Formula & Method & Remark & H···O distance in the TS geometry (bond making) [angstrom] & ZPE correction to the forward barrier [eV] \\
\hline
elementary step Ru(CH$_2$CHCH$_2$)$_2$* + O* → Ru(CH$_2$CHCH$_2$)(CH$_2$CHCH)* + OH* on Ru(0001) & rev-vdW-DF2 & a lower path, on which other bonds change too, may exist; the barrier may be far too high, as the path may not begin at the reactant's lowest pose & 1.21 & -0.10 \\